Q: What does HSE06-D3(BJ)//r²SCAN+rVV10 give for the ligand transfer F* + AlCl(CH3)2 → Cl* + AlF(CH3)2, which hands Cl to a top Mg atom (originally bonded to 5 F) on MgF2(110) (1.58 nm² cell) (remark: not checked against measurements; the ligand ends on another atom)?
A: The ΔE from the most strongly bound state found to the isolated products is 2.24 eV.

Task: estimate the rev-vdW-DF2 result for the reaction Ru(Me-amd)* → Ru* + Me-amd* on Al/Ru-terminated RuAl(110) (Me-amd: N,N'-dimethylacetamidinate) (remark: this method puts whole depositions too far uphill).
Answer: ΔE_rxn (species adsorbed separately) 0.15 eV

Q: What does HSE06-D3(BJ)//r²SCAN+rVV10 give for the ligand transfer O* + NbF5 → O-NbF4* + F*, which hands F to a top In atom (originally bonded to 5 O) on In2O3 (bixbyite), (111) surface, no adsorbates (simulation cell with a 1.78 nm² cross-section parallel to the surface) (remark: not checked against measurements; a halogen has also taken the site of a surface O; includes a rearrangement of the surface)?
A: The reaction energy relative to the separated reactants is -2.13 eV.

Task: estimate the rev-vdW-DF2//r²SCAN+rVV10 result for the reaction C2H5* + H* → C2H6(g) (recombinative desorption) at two neighbouring top atoms (Al-C2H5 and Al-H) on otherwise hydrogen-covered AlN(0001) surface (H adatoms at 0.75 per surface atom, 1.00 nm² cell) (remark: not checked against measurements).
Answer: ΔE to the non-interacting products (reaction energy) 2.49 eV

Task: estimate the r²SCAN+rVV10 result for the reaction Ge-Ge + HF → Ge-F + H-Ge of one molecule with one Ge-Ge bond in amorphous GeSe (lowest found in a search over such bonds) (remark: this method missed its lab check on reaction energies; a learned potential made the glass).
Answer: ΔrE relative to the infinitely separated molecule and glass, negative if exoergic -0.26 eV

Q: What does rev-vdW-DF2//r²SCAN+rVV10 give for the etch step (*Si)2(*SiH)SiH + H(g) → (*Si)2SiH2 + *SiH• (H• breaking the Si-Si dimer bond; biaxially strained by +2%) on Si(100)-(2×1), with one H on each dimer atom (1.23 nm² cell) (remark: not checked against measurements)?
A: The product energy relative to the separated reactants is -1.38 eV.

Q: What does optB88-vdW//rev-vdW-DF2 give for the reaction CH3OH* → CH2OH* + H* on Mo(110) precovered with 4.5 N(CH3)2 per nm² (1.12 nm² cell) (remark: not checked against measurements; the layer rearranges into a higher form than its reference, and a lower one may exist)?
A: The ΔE_rxn (species adsorbed separately) is -0.34 eV.

Q: What does rev-vdW-DF2 give for the reaction Al(N(CH3)2)Cl* → AlCl* + N(CH3)2* on Al/Cu-terminated θ-CuAl2(101) (remark: this method puts whole depositions too far uphill)?
A: The ΔE_rxn (species adsorbed separately) is 0.24 eV.

Task: estimate the RPBE//rev-vdW-DF2 result for *CH3CCH → *CH3CC + *H on the Si/Ti-terminated Ti5Si3(0001) facet (remark: not checked against measurements; the program warned about an electronic state).
Answer: ΔE_rxn (species adsorbed separately) -0.52 eV

Task: estimate the optB88-vdW//rev-vdW-DF2 result for the bond scission of adsorbed Al(CH3)2Cl that gives Al(CH3)Cl* and CH3* on the Al-terminated (100) surface of NiAl (remark: this method puts whole depositions too far uphill).
Answer: ΔE_rxn (species adsorbed separately) -0.49 eV

Q: What does r²SCAN+rVV10//rev-vdW-DF2 give for the reaction CHCCHCC* → CCCHCC* + H* on Al/Co-terminated CoAl(110) precovered with 14.3 Al per nm² (0.91 nm² cell) (remark: not checked against measurements; the surface itself rearranges; the slab's lower magnetic state isn't used)?
A: The ΔE_rxn (species adsorbed separately) is 0.40 eV.

Task: estimate the HSE06-D3(BJ)//r²SCAN+rVV10 with a CCSD(T) cluster correction result for the etch step (*N)2(*NH)Si(OH) + HCl(g) → (*N)2(*NH)SiCl + H2O(g) (HCl replacing OH) on β-Si3N4(0001) slab capped with 6.0 NH2/nm² and 6.0 NH/nm² (computational cell spanning 1.50 nm² in the surface plane) (remark: not checked against measurements).
Answer: reaction energy from separated reactants to separated products 0.31 eV, adsorbed product complex energy with respect to the isolated reactants -0.10 eV and desorption energy E_des of the volatile product 0.41 eV